{"formula": "substitutional titanium on an ruthenium site in a-Ru46W28N26", "case": "site-averaged", "xc": "PBEsol on r2SCAN geometries", "remark": "not checked against measurements; a learned potential made the glass; other atoms move most in some hops; some hops don't start from their lowest state; only 2 sites gave a value; sites were chosen for an easy hop of the host's atom", "migration barrier into a neighboring Ru vacancy [eV]": 0.10}
{"formula": "substitutional palladium on an ruthenium site in a-Ru37Ta37N26", "case": "site-averaged", "xc": "PBEsol on r2SCAN geometries", "remark": "not checked against measurements; a learned potential made the glass; some hops end in hardly any well; only 2 sites gave a value; sites were chosen for an easy hop of the host's atom", "migration barrier into a neighboring Ru vacancy [eV]": 0.83, "vacancy-assisted diffusion activation energy measured from the Ru self-diffusion value (difference of migration barriers, less the binding to the vacancy) [eV]": -0.60}
{"formula": "Si on Ru's site in amorphous Ru46W28N26", "case": "mean over sites", "xc": "RPBE on r2SCAN geometries", "remark": "not checked against measurements; a learned potential made the glass; only 2 sites gave a value; sites were chosen for an easy hop of the host's atom", "migration barrier into a neighboring Ru vacancy [eV]": 0.57}